Formula; Symmetry; System; Theory; Remark; Result; lab value
monoclinic NaCaHSiO₄; P2₁; Li-for-Na substitution (Li_Na), 1 in 4; HSE06@PBE; -; "calculated widest gap near the Fermi level 6.444 eV; calculated gap between filled and empty levels 6.444 eV"; -
ZrTiSi2; Pmn21; -; PBE; -; density of states within about 0.2 eV of the Fermi level 0.302 states/eV per atom; -
hexagonal MgMn₆AlGa₂As₃; P6̄m2; -; LDA; doubtful: it includes the strain energy of another functional's geometry; energy of mixing from MgMn6Ga3As3 and MgMn6Al3As3 in the P-6m2 structure 1.292 meV/atom; -
(110) cubic DyLaCdZn surface; F4̄3m; 5.2 Å film; LDA; -; "mean distance to the nearest neighbour 2.955 Å; distance between the film's outermost nuclei 2.983 Å; shortest distance between two atoms 2.888 Å"; -
hexagonal BaPbV₂Se₆; P6̄m2; -; PBE; -; "density 6.216 g/cm³; mean distance to the nearest neighbour 2.699 Å; lattice constant a 6.941 Å; lattice constant c 5.892 Å; mean distance from Ba to its 12 nearest neighbours 3.515 Å; mean distance from Pb to its 12 nearest neighbours 3.505 Å"; -
trigonal Sc₂Ge₂Te₅; P3̄m1; Sb-for-Te substitution (Sb_Te) (next to 3 Ge and 3 Sc), 20% Sb; LDA; -; calculated gap between filled and empty levels 0.000 eV; -
(112̄0) trigonal W₂MoTaN₄ surface; P3m1; 5.8 Å film; r2SCAN; -; work function 4.10 eV; -
InGaAlAs3; P3m1; neutral Al vacancy, 24-atom cell, from the pure elements; r2SCAN; doubtful; formation energy 4.07 eV; -
monoclinic In₃Al₂P₅; Cm; -; PBEsol; -; hole mass (harmonic mean over directions) 0.235 m_e; -
hexagonal lanthanum oxide; P3̄m1; neutral La self-interstitial (Laᵢ), under +2% of biaxial strain in the (0001) plane, 30-atom cell, O-rich; PBE; -; formation energy 13.12 eV; -
(110) cubic Li₂AgAl surface; F4̄3m; 6.6 Å film; PBEsol; -; density of states within about 0.2 eV of the Fermi level 0.422 states/eV per atom; -
tetragonal LaAuAl₃; I4mm; Pd-for-Au substitution (Pd_Au), 1 in 5; PBE; -; substitution energy -0.23 eV; -
monoclinic Ge₄SSe₃; Pm; neutral antisite Ge on the S sublattice (Ge_S), 32-atom cell, from the pure elements; r2SCAN+rVV10; doubtful: it includes the strain energy of another functional's geometry; formation energy 2.50 eV; -
WMoSe₃S; -; 2D sheet; HSE06; doubtful; ionization potential 5.59 eV; -
(0001) hexagonal Mn₃Sn surface; P6₃/mmc; 6.5 Å film; PBE; -; "spin polarisation near the Fermi level -10.47 %; largest spin moment on one atom 2.536 μB"; -
HgZnSe2; R3m; (11-20) surface, 6.2 Å film; PBEsol; -; calculated band gap 1.16 eV; -
WRe2O9; P4/mmm; -; PBE; -; formation energy -1.90 eV/atom; -
rhombohedral gallium phosphide; R3̄m; neutral interstitial O atom (Oᵢ), 28-atom cell, Ga-rich; LDA; -; formation energy -1.95 eV; -
tetragonal AlInN₂; P4̄m2; -; LDA; doubtful: it includes the strain energy of another functional's geometry; energy of mixing from InN and AlN in the F-43m structure 49.77 meV/atom; -
(112̄0) trigonal InGaAsSb surface; P3m1; 8.7 Å film; LDA; -; calculated band gap 0.83 eV; -
PtPd2NiGe4; Pm; As substituting for Ge (next to 2 Ni, 3 Pd and 1 Pt), 12.5% As; PBE; -; "lattice constant a 5.701 Å; lattice constant b 3.640 Å; lattice constant c 6.205 Å; mean distance from the doped site to its 6 nearest neighbours 2.568 Å; change in volume per atom 0.786 %"; -
Ti3InN; Pm-3m; -; SevenNet-l3i5 (machine-learned potential); -; volume 14.8 Å³/atom; -
(112̄0) rhombohedral aluminum carbide surface; -; 6.7 Å film; PBEsol; -; electron affinity 3.40 eV; -
WSSe; P3m1; Sb substituting for Se (site 2 of 4), 1 in 12; PBEsol; doubtful: it includes the strain energy of another functional's geometry; substitution energy 2.34 eV; -
MoGeSi; I4mm; (110) surface, 6.9 Å film; PBEsol; -; "mean distance to the nearest neighbour 2.563 Å; distance between the film's outermost nuclei 4.832 Å; shortest distance between two atoms 2.508 Å"; -
tetragonal lithium gallium selenide; P4̄m2; Co-for-Li substitution (Co_Li), 1 in 8; PBEsol; -; "net spin moment of the cell 2.074 μB; largest spin moment on one atom 1.657 μB"; -
tetragonal Zr₃NbN₄; I4/mmm; -; r2SCAN; -; "lattice constant a 4.533 Å; lattice constant c 18.27 Å"; -
tetragonal CdAl₂Te₄; I4₁/amd; Ag-for-Cd substitution (Ag_Cd), 1 in 4; r2SCAN; -; substitution energy 1.17 eV; -
TiSiO4; P2/c; N substituting for O (next to 2 Si and 1 Ti), 12.5% N; PBEsol; -; "net spin moment of the cell 1 μB; largest spin moment on one atom 0.537 μB"; -
CdCl2-type cobalt chloride; R3̄m; -; r2SCAN; -; magnetic moment 1.00 μB/atom; -
orthorhombic lanthanum dititanate; Cmc2₁; N-for-O substitution (N_O) (site 2 of 7), 3.57% N; LDA; -; "net spin moment of the cell 1 μB; largest spin moment on one atom 0.781 μB"; -
(0001) rhombohedral silver surface; R3̄m; 21.8 Å film; PBEsol; doubtful: it includes the strain energy of another functional's geometry; surface energy 0.98 J/m2; Ag (Fm-3m): mean surface energy 1.14 J/m² (crystal-vapor)